Calculated properties

[PW91] Bi2S3Sb2Te3, two-dimensional (2D) nanosheet: ionization potential = 5.57 eV